DFT results

According to PBEsol on HSE06 geometries, B on Si's site next to a vacancy of O in α-quartz SiO2 in P3221 (charge 0, spin 1/2, about C1 symmetry, nucleus: O with 1 B at 1.36 Å and 1 Si at 1.62 Å, 3.55 Å from the atom with the most spin) has an isotropic ¹⁷O hyperfine coupling a of -7.31 MHz, an axial ¹⁷O hyperfine coupling b (A∥ = a + 2b) of -1.51 MHz, a quadrupole coupling eQVzz/h of ¹⁷O of -5.51 MHz and a net spin on the atom (in its Voronoi cell) of 0.017 electrons. According to HSE06 hybrid DFT, N(O)-Al(Hf) in baddeleyite-type hafnia (charge +1, spin 1/2, on the O site with 3 Hf at a mean 2.08 Å, about C1 symmetry, nucleus: O with 3 Hf at 2.06 to 2.11 Å, 2.62 Å from the atom with the most spin) (remark: this charge is never the stable one) has an isotropic ¹⁷O hyperfine coupling a of -6.07 MHz, an axial ¹⁷O hyperfine coupling b (A∥ = a + 2b) of -2.83 MHz, a quadrupole coupling eQVzz/h of ¹⁷O of 1.09 MHz, a field-gradient asymmetry η of 0.88, a net spin on the atom (in its Voronoi cell) of 0.015 electrons and a net s spin on the atom (in its PAW sphere) of 0.001 electrons.